Computed values

HSE06 predicts that CuKSe (P6₃/mmc, hexagonal) has a calculated band gap of 1.37 eV.

HSE06+D3 predicts that B₂C₈HgN₈ (P-3m1, trigonal) (remark: doubtful) has a hole mass (harmonic mean over directions) of 3.014 m_e.

PBEsol predicts that CoCd (P6/mmm) (spins up-up-down) has a mean distance to the nearest neighbour of 2.585 Å.

PET-MAD-S 1.6 (machine-learned potential) gives Li₂RaSe₄Ti (I-42m, tetragonal) a volume of 27.7 Å³/atom.

PBEsol gives BaO₁₂Sr₃Zr₄ (P-42m, tetragonal) (remark: doubtful) a hole mass (harmonic mean over directions) of 3.593 m_e.

PBEsol predicts that Co₂Ni₃Pt (P3m1, trigonal) (-3.6% biaxial strain in the (0001) plane, other dimensions held) has a mean distance to the nearest neighbour of 2.415 Å, a shortest distance from Pt to its first shell of neighbours of 2.462 Å and a longest distance from Pt to its first shell of neighbours of 2.617 Å.

PBEsol predicts that Co₅W (Cmmm, orthorhombic) has a formation energy of 0.00 eV/atom.

HISS+SOC predicts that ScPt5Sb (P4/mmm) has a volume of 16.9 Å³/atom.

AM05 gives Nb₇Ru (Im-3m, cubic) (+3% uniaxial strain along [001]) a density of states within about 0.2 eV of the Fermi level of 1.093 states/eV per atom.

r2SCAN gives CuGaMgPt (F-43m, cubic) a density of states within about 0.2 eV of the Fermi level of 0.284 states/eV per atom and a mean Fermi velocity of 11.21 10⁵ m/s.

PET-MAD-S 1.6 (machine-learned potential) gives Ga13P2 (R-3m) a shear modulus (Hill average) of 23.19 GPa, a Young's modulus (Hill average) of 60.52 GPa, an elastic constant C11 of 91.66 GPa, an elastic constant C12 of 38.48 GPa, an elastic constant C13 of 27.82 GPa and an elastic constant C33 of 93.70 GPa.

PET-OMAD-S (machine-learned potential) gives In6N4PAs (P3m1) (+2% biaxial strain in the (0001) plane, other dimensions held) an energy relative to the unstrained cell of 9.155 meV/atom and a mean in-plane stress, positive in tension of 3.714 GPa.

SevenNet-0 (machine-learned potential) gives CuI₅Na₄ (R-3m, rhombohedral) a lowest optical phonon at the zone centre (negative if imaginary) of -31.40 cm⁻¹.

r2SCAN predicts that UWN4 (P4/mmm) (+1.5% biaxial strain in the (001) plane) (remark: without LO-TO splitting) has a highest zone-center phonon of 738 cm-1.

MACE-MPA-0 (machine-learned potential) gives Co₆RhRu (Pmm2, orthorhombic) a lowest optical phonon at the zone centre (negative if imaginary) of 107.2 cm⁻¹.

r2SCAN gives In₂TaZn (P4/mmm, tetragonal) a density of states within about 0.2 eV of the Fermi level of 0.603 states/eV per atom and a mean Fermi velocity of 5.292 10⁵ m/s.

rev-vdW-DF2 predicts that NaPb2F5 (I4/mmm) has a calculated smallest direct gap of 4.108 eV.

HSE06+D3(BJ) predicts that HfS₄Sn (P-3m1, trigonal) (on the lattice of HfTiS4) has an electron effective mass of 0.60 m_e.

LDA gives Co₇W (Fm-3m, cubic) (+2% biaxial strain in the (001) plane, other dimensions held) a density of states within about 0.2 eV of the Fermi level of 1.168 states/eV per atom, a spin polarisation near the Fermi level of -35.74 %, a largest spin moment on one atom of 1.715 μB, a magnetocrystalline anisotropy (positive for an easy axis) of -0.033 meV/atom, a magnetocrystalline anisotropy per volume (positive for an easy axis) of -0.483 MJ/m³ and an orbital moment of the most magnetic element of 0.052 μB.

PBEsol predicts that Co₃NiSi₄Zr₂ (P-4m2, tetragonal) has a formation energy of -0.88 eV/atom.

HSE12s predicts that Ge₄SeTe₃ (Pm, monoclinic) (+1.6% uniaxial strain along [100], other dimensions held) has a calculated smallest direct gap of 0.665 eV.

HSE06 predicts that AlO₄W (Cmmm, orthorhombic) (+0.75% uniaxial strain along [010]) has a density of states within about 0.2 eV of the Fermi level of 0.056 states/eV per atom, an energy relative to the unstrained cell of 0.647 meV/atom and a uniaxial stress, positive in tension of 2.820 GPa.

r2SCAN predicts that TiZnAl (P63/mmc) has a volume of 15.3 Å³/atom.

r²SCAN+rVV10 gives Al₆NiTi (C2/m, monoclinic) (at 2.5 GPa) a density of states within about 0.2 eV of the Fermi level of 0.371 states/eV per atom.

PBEsol predicts that Nb4W2Si3Ge (Cm) has a volume of 15.3 Å³/atom.

r2SCAN gives GaIn₇Sb₈ (P-4m2, tetragonal) a volume of 34.5 Å³/atom.

MACE-MPA-0 (machine-learned potential) gives B₄C₂CoIr₃La₂ (P4₂/nnm, tetragonal) a formation energy of -0.55 eV/atom.

r2SCAN gives FeO₆Sr₂Ta (P4/mmm, tetragonal) (+1% biaxial strain in the (001) plane) a density of states within about 0.2 eV of the Fermi level of 0.131 states/eV per atom, a spin polarisation near the Fermi level of -64.11 %, a largest spin moment on one atom of 4.020 μB, an energy relative to the unstrained cell of 2.776 meV/atom and a mean in-plane stress, positive in tension of 3.583 GPa.

r2SCAN predicts that La2AgSi (Fm-3m) has a bulk modulus of 61 GPa.

WC predicts that hafnium digermanide (I4/mmm, tetragonal) (remark: doubtful: it includes the strain energy of another functional's geometry) has a formation energy of -0.33 eV/atom.

r2SCAN gives BaFeLa₂O₆ (R-3, rhombohedral) an electron effective mass of 2.13 m_e.

r2SCAN predicts that rhombohedral bismuth ferrite (R3c, rhombohedral) (+2% biaxial strain in the (11-20) plane) has a calculated smallest direct gap of 1.958 eV.